Calculated properties

4H-silicon carbide, complex of a N dopant on a C site and a N interstitial defect, 4H polytype, charge +1, Cs symmetry, local vibrational mode: the 5th highest of 5, in a phonon gap by r2SCAN meta-GGA → fraction of the mode's kinetic energy on the defect N atom nearest to Si 0.36, kinetic energy distribution (KED) fraction for one silicon atom 1.84 Å from the defect's nitrogen 0.06, kinetic energy distribution (KED) fraction for one silicon atom 1.67 Å from the defect's nitrogen 0.06, mode kinetic energy fraction on the larger contributor of 2 nearby Si atoms 0.04, normalised kinetic energy distribution (KED) weight of the Si atom contributing less to the mode out of 2 nearby 0.04, angle of the vibration direction to the c-axis for the defect's nitrogen atom nearest to silicon 74 °
a-InZnO (In:Zn = 5:1), In atom (with a share of the trapped electrons; neighbours O at 2.12, 2.13, 2.23 and 2.34 Å; nearest metal In at 2.90 Å; 1.53 Å from the defect) at an O vacancy (charge 0; the missing O was bonded to 3 In; nearest metals In at 1.5 Å, In at 1.9 Å, In at 2.7 Å, In at 2.8 Å and Zn at 2.9 Å) by r2SCAN meta-GGA (remark: such values missed their lab check, which had only other elements; a learned potential made the glass; the sign means little, as η is near 1) → ¹¹⁵In NQCC (C_Q) -137 MHz, η (EFG) 0.96
hexagonal La2O3 (space group P-3m1), Hf on La's site next to interstitial O, charge +2, spin 1/2, about C1 symmetry, nucleus: O with 1 O at 2.43 Å and 5 La at 2.65 to 2.77 Å, with the most spin by r²SCAN on HSE06 geometries → nuclear quadrupole coupling constant of ¹⁷O -11.1 MHz, Voronoi atomic spin population ρ 0.657 electrons
Mn occupying Ti sites at the (131) twin plane in C54 TiSi2, 1.37 solute atoms per nm², axes named a < b < c by DFT-LDA (remark: the functionals differ on the solute's moment) → magnetic moment of the Mn solute 0.00 μ_B
gaseous Al(OH)2, name: dihydroxoaluminium by G0W0@ωB97X-D3(BJ)//ωB97X-D3(BJ) (remark: not checked against measurements) → ionisation energy of occupied level 1, counted from the highest, degenerate levels grouped 8.4 eV, ionisation energy of occupied level 2, counted from the highest, degenerate levels grouped 12.0 eV, ionisation energy of occupied level 3, counted from the highest, degenerate levels grouped 12.5 eV, ionisation energy of occupied level 4, counted from the highest, degenerate levels grouped 12.9 eV, ionisation energy of occupied level 5, counted from the highest, degenerate levels grouped 13.0 eV, ionisation energy of occupied level 6, counted from the highest, degenerate levels grouped 13.6 eV
monoclinic HfO2 (space group P21/c), Tc on Hf's site, charge -1, spin 1, about C1 symmetry, nucleus: Hf with 7 O at 2.04 to 2.25 Å, 3.39 Å from the atom with the most spin by r²SCAN on HSE06 geometries (remark: hardly checked against measurements for such a metal; the isotropic part lacks core polarization) → ¹⁷⁷Hf Fermi contact hyperfine interaction 5.84 MHz, ¹⁷⁷Hf anisotropic hyperfine parameter b (A∥ = a + 2b) 0.27 MHz
the reaction Ni(CH2CHCH2)2* → Ni(CH2CHCH2)(CH2CCH2)* + H* on Si-terminated NiSi2(111) precovered with 15.6 Ni per nm², 1.15 nm² cell by harmonic transition-state theory on r²SCAN+rVV10//rev-vdW-DF2 (remark: the same calculation in rev-vdW-DF2 missed its lab check on clean surfaces' barriers; may be too fast, as any rise to the separated fragments isn't counted) → log10 of the fraction of gas-phase collisions with the surface that lead to reaction at 300 °C 0.0
C-type yttria, complex of an Al dopant on an Y site and a Zr dopant on an Y site, ground-state structure at each charge state q by HSE06 hybrid DFT (remark: not checked against measurements) → minimum eigenvalue of the elastic dipole tensor P(q = +1), electron chemical potential at the VBM (positive for a defect that expands the host) -24.1 eV, median eigenvalue of Pij for q = +1 and EF = Ev (positive = lattice expansion) -11.5 eV, maximum principal elastic dipole, charge +1, EF − E_VBM = 0 (positive for expansion) -7.4 eV
gaseous Cu(dmap)2, name: bis(1-dimethylamino-2-propoxo)copper by G0W0@ωB97X-D3(BJ)//ωB97X-D3(BJ) (remark: not checked against measurements) → ionisation energy of occupied level 37, counted from the highest, degenerate levels grouped 14.3 eV, ionisation energy of occupied level 38, counted from the highest, degenerate levels grouped 14.9 eV, ionisation energy of occupied level 39, counted from the highest, degenerate levels grouped 15.2 eV, ionisation energy of occupied level 40, counted from the highest, degenerate levels grouped 15.3 eV, ionisation energy of occupied level 41, counted from the highest, degenerate levels grouped 15.8 eV, ionisation energy of occupied level 42, counted from the highest, degenerate levels grouped 15.9 eV
Ge vacancy near the interface of pseudomorphic Si0.5Ge0.5 on Si(001), 3.5 Å from interface 1 on the Si0.5Ge0.5 side by TASK (remark: one site in one model; a nearby site is lower; a lower state of another sort isn't counted; the same calculation in HSE06 missed its lab check) → ε(0/-1) − E_VBM, Si0.5Ge0.5 0.18 eV
(V_O + N) near the interface of GaN(0001) with overlying HfO2, interface 1, GaN (0001) (Ga face)/amorphous HfO2, d = 0.8 Å into the HfO2 by r2SCAN meta-GGA (remark: one site in one model; includes a wider rearrangement of the stack; not checked against measurements) → dissociation energy for release of a free N atom, defect charge q = +1 in both initial and final states 4.37 eV, dissociation energy for release of a free N atom, defect charge q = 0 in both initial and final states 5.07 eV, N removal energy referenced to the free atom at EF = Ev + Eg of GaN (positive if bound) 6.97 eV
conversion of the ring species cyclo[CCCHCHCH]* to cyclo[CCCCHCH]* with release of H* onto Si/Ti-terminated Ti5Si3(0001) by r²SCAN+rVV10//rev-vdW-DF2 (remark: not checked against measurements; run without spin, with rev-vdW-DF2's change with spin added; the program warned about an electronic state) → ΔE of reaction with adsorbates at infinite separation -1.05 eV
a-InGaO (In:Ga = 2:1), O atom (neighbours Ga at 1.81 Å (which has 4 O), Ga at 2.00 Å (5 O), In at 2.19 Å (6 O)), undefected host, quenched structure no. 1, broadening width 1 eV, energies corrected to reproduce the experimental peak in ZnO by r²SCAN with half a core hole (remark: such values missed their lab check; a learned potential made the glass) → O K-edge onset energy (σ = 0.25 Mb) 532.32 eV, spectral centroid Ec of the oxygen K-edge absorption in the range 528 to 548 eV 538.79 eV, X-ray absorption peak energy Ep (O K edge, 1st of 2 peaks) 535.1 eV, O K-edge absorption peak energy (2nd of 2 peaks) 539.9 eV
interstitial F in a stack with an a-HfO2 dielectric and Ru(0001) top and bottom electrodes, 7.4 Å from the electrode's outer plane at interface 1, in the amorphous HfO2, 10.5×10¹³ per cm² by HSE06 hybrid DFT (remark: one site in one model; includes another atom's leaving its site; includes a wider rearrangement of the stack; run without spin; only one void was searched; not checked against measurements) → E_f at the electrode's EF (F2 molecule reference) -4.73 eV
CH3O adsorbed on Mo(110) precovered with 1.7 C6H6 per nm², 1.75 nm² cell by RPBE//rev-vdW-DF2 (remark: the same calculation in rev-vdW-DF2 missed its lab check on clean surfaces) → formation energy E_f with respect to gaseous CH4, H2O and H2 0.60 eV
hydroxylated monoclinic ZrO2(-111), with 4.5 bridging OH per nm², N atom (bonded to 3 C, and to Zr of the surface) of intact adsorbed NMe3, coverage 0.75 per nm² by HSE06 ΔSCF on r²SCAN+rVV10 geometries (remark: not checked against measurements) → core-level N 1s binding-energy shift (relative to N bonded to 3 C in gaseous NMe3) -0.22 eV
wurtzite gallium nitride (space group P6_3mc, no. 186), complex of a Mn dopant on a Ga site and a P dopant on a N site, charge +1, spin 3/2, about Cs symmetry, nucleus: P with 1 Mn at 2.21 Å and 3 Ga at 2.25 to 2.26 Å, part of the defect, 2.21 Å from the atom with the most spin by PBEsol on HSE06 geometries (remark: the isotropic part lacks core polarization; in a test radical the isotropic part was over 25% off the all-electron value) → A_iso(³¹P) -34.1 MHz, axial hyperfine parameter b of phosphorus-31 (with A∥ = a + 2b) -12.6 MHz
α-PdCl2 (110) surface, reaction Pd* + 2 Cl* + 2 N2H4(g) → Pd vacancy + PdCl2(N2H4)2(g) at a top Pd atom (originally bonded to 4 Cl), cell area 1.55 nm² by RPBE//r²SCAN+rVV10 (remark: not checked against measurements) → overall ΔE per removed atom -0.75 eV
Ce_Zn-doped Zn2SnO4 (P4122) at 12.5% site fraction, 3.1×10²¹ Ce/cm³, ordered neutral dopants, site CN = 4 (O neighbors), undoped-host lattice (r2SCAN), w/o SOC by r2SCAN meta-GGA (remark: the same calculation in HSE06 missed its lab check) → Burstein–Moss shift ΔEBM (undoped host, rigid bands, same electron concentration) 1.912 eV, optical mass for the same number of electrons added to the frozen bands of the undoped host 0.591 m_0, unscreened plasma energy of the undoped host in the rigid-band approximation at the same electron concentration 2.68 eV
Mo(PF3)6 on the Si-terminated tetragonal MoSi2(112) surface at an initial Cl coverage of 2.4 atoms/nm², A = 1.65 nm² by rev-vdW-DF2 (remark: this method missed its lab check on clean surfaces) → energy of adsorption (negative = exothermic) -0.60 eV, shift in adsorption energy vs. the clean surface (positive if weaker) -0.08 eV
α-cristobalite SiO2(101) with a single-silanol density of 4.9 nm⁻², band of the antisymmetric C-H stretch of CH3 bonded to Si (6 modes per cell) at the reacting site before the step O-SiMe3* + Al2Me6 → O-Al2Me5* + SiMe4 (earlier: SiMe3(NMe2) binds at O-H and loses NMe2 as HNMe2), simulation cell of 1.6 nm² by rev-vdW-DF2 → d_avg of the bonds involved in the stretching mode 1.103 Å
aqueous oxidation of the Si-Ge bond in Si(OH)3-GeH3, a cluster model of SiGe, by peracetic acid with HF, 3 additional explicit water molecules, 1 M preassociated etchant, stepwise oxidation by PBE0-D3(BJ)/SMD//B3LYP-D4 (remark: this method missed its lab check; the change with temperature is unreliable; ωB97M-V's barriers for Ge and SiGe are far above those from measured etch rates) → log10(k_Eyring/s⁻¹) per bond at 80 °C with 1 mol/L pre-associated etchant 0.3
HF-induced splitting of Zn(OH)(H2O)2-TeH (ZnTe model cluster) at its Zn–Te bond under aqueous conditions, 3 added explicit waters, c(etchant) = 1 mol/L, via initial addition of the new group to the metal by ωB97M-V/SMD//B3LYP-D4 (remark: this method missed its lab check; a structure keeps a stray imaginary mode; includes the metal's uptake of water; the metal may hold too few waters) → Gibbs free energy change ΔG on going from the separated reactants to the second TS (Zn–Te scission) at 25 °C 6.9 kJ/mol
OH adsorbed on hydroxylated MgO(111), with 13.1 bridging OH per nm², undissociated, 1.09 molecules/nm² by r²SCAN+rVV10 (remark: the gap nearly closes, so it's sensitive to the cell and method) → nonlocal correlation contribution to the adsorption energy (dispersion) -0.07 eV, ΔE_ZPE on adsorption 0.07 eV, ω_max of the adsorbate (harmonic) 3819 cm^-1
layered hexagonal (held flat) GaN with Sr on 4.17% of the cation sites and Hf on 4.17% of the cation sites, stress-free, one quasi-random Ga44Sr2Hf2N48 cell by DFT (PBEsol) (remark: the same calculation in HSE06 missed its lab check) → calculated bandgap energy (counting any defect levels) 1.28 eV
bare Al(111), O atom (bonded to N, and to Al of the surface) of intact adsorbed NO, coverage 0.91 per nm² by PBEsol ΔSCF on r²SCAN+rVV10 geometries (remark: its lab check passed, but had no case like this; at best metastable, as a reacted form is lower) → O 1s core-level binding energy relative to EF (calibrated against one experimental peak) 530.56 eV
cubic scandia, Rh dopant on a Sc site, Wyckoff 8a site, 6-fold coordinated by O, mean neighbour distance 2.12 Å by r2SCAN meta-GGA → rhodium Bader net charge at a total defect charge of +3 1.98 e, rhodium Bader net charge at a total defect charge of +2 1.86 e, rhodium Bader net charge at a total defect charge of +1 1.65 e, rhodium Bader net charge at a total defect charge of 0 1.36 e, rhodium Bader net charge at a total defect charge of -1 1.02 e, rhodium Bader net charge at a total defect charge of -2 0.66 e
rutile tin dioxide (space group P4_2/mnm, no. 136), complex of a N dopant on an O site and a Zn dopant on a Sn site, charge -2, spin 1/2, about C2v symmetry, nucleus: Zn with 1 N at 2.06 Å and 5 O at 2.06 to 2.14 Å, part of the defect, 2.06 Å from the atom with the most spin by HSE06 hybrid DFT → Voronoi atomic spin population ρ 0.001 electrons, integrated s spin density inside the atomic PAW sphere -0.005 electrons, spin-up minus spin-down p occupation in the atom's PAW sphere -0.004 electrons, Nd↑ − Nd↓ in the atom's PAW sphere 0.006 electrons
hydroxyl-covered (0001) face of alpha-Al2O3 bearing 15.3 bridged OH groups per square nanometre, surface O atom (bonded to H and 2 Al, and to W of the adsorbate; 0.1 Å above the adsorbate-free surface's top heavy atom) beside the adsorbed product of the step O-H* + O-WCl4* → (O)2WCl3* + HCl (earlier: WCl5 binds at O-H and loses Cl as HCl), adsorption density 0.73 nm⁻² by r²SCAN+rVV10 (remark: the product may have lower forms) → bond length d(O-H) 0.97 Å, minimum O–Al bond length 1.90 Å, maximum bond distance r_max(O–Al) 2.11 Å, r(O_surf–W_ads) 2.19 Å
Cu substituting for Al at the coincidence interface of Al-terminated θ-CuAl2(001) with N-terminated WC-type TaN(0001), one antisite atom per 1.08 nm², matched at 3:15 surface cells, rotated by 15°, TaN strained by 0.1% and -3.7% by r2SCAN meta-GGA (remark: not checked against measurements; an idealized interface, with no sites tried inside the TaN; the fracture surfaces are metastable; the conductor would break within itself first) → free-surface segregation energy of an antisite atom from a substitutional site in bulk CuAl2 to the CuAl2 fracture surface (negative if bound) -1.36 eV
nickel monoaluminide (space group Pm-3m, no. 221), randomly distributed substitutional Mo on Ni sites, 12% of Ni sites, equivalent to 6.1 per 100 total lattice sites, no thermal vibrations, isotropic average by LDA + Kubo-Greenwood on PBEsol geometries → ρ_res 67.3 uOhm cm, specific residual resistivity of the defects ρ0/c 11 μΩ cm per % of sites
a single Zr adatom on bare AlN(10-10) by r²SCAN+rVV10 (remark: this method missed its lab check on barriers; the program warned about an electronic state; assumes that the spin changes freely along the path) → lowest hopping diffusion barrier 0.930 eV